First-principles data

r2SCAN molecular dynamics gives one impact of a neutral 25 eV Ar atom on (100) surface of silicon, initially bare with p(2×2) buckled dimers, after addition of 13.5 fluorine atoms per square nanometer (incident along the normal, aimed at a point 0.1 Å from the highest Si atom, on a line that passes 1.30 Å from F 0.8 Å above the top and 1.50 Å from F 0.6 Å above the top, slab at 0 K) (remark: one trajectory, not a mean) a greatest depth of the Ar (below the host's highest atom, negative above it) of -1.31 Å, a closest approach of the projectile to any F atom of 1.81 Å, a closest approach of the projectile to any Si atom of 1.56 Å, a greatest recoil energy of any of the slab's Si atoms of 7.42 eV and a greatest recoil energy of any of the slab's F atoms of 4.24 eV.
r2SCAN molecular dynamics gives one impact of a neutral 14 eV Ar atom on (0001)-oriented graphite (incidence angle 45° from the surface normal, impact parameters 1.26 and 0.43 Å to two top-layer C atoms, slab at 0 K) (remark: one trajectory, not a mean) a greatest depth of the Ar (below the host's highest atom, negative above it) of -1.63 Å, a closest approach of the projectile to any C atom of 2.03 Å and a greatest recoil energy of any of the slab's C atoms of 1.24 eV.